| compound | symmetry | system | theory | remark | magnetic moment [μB per atom] |
|---|---|---|---|---|---|
| CrMnAl2 | - | (110) film, about 10 Å thick, with In for the outermost Al | r²SCAN | doubtful | 0.02 |
| orthorhombic FePd3Cu(0 0 1) surface | Cmcm, #63 | film thickness 3.9 Å | HSE06 | - | 0.92 |